DFT results

At the PBEsol level, B2 AlNi(110) (No. 221) (16.4 Å slab) shows a density of states within about 0.2 eV of the Fermi energy of 0.495 states/eV per atom. According to r2SCAN, Ti₃HfN₂(010) (No. 38) (6.9 Å slab) has a density of states within about 0.2 eV of the Fermi energy of 0.709 states/eV per atom. At the r2SCAN level, a sheet of TaAsCl (R3m) (1 layer) shows a density of states within about 0.2 eV of the Fermi energy of 0.444 states/eV per atom. According to r2SCAN, hexagonal close-packed Pb(0001) (11.7 Å slab) has a density of states within about 0.2 eV of the Fermi energy of 0.501 states/eV per atom.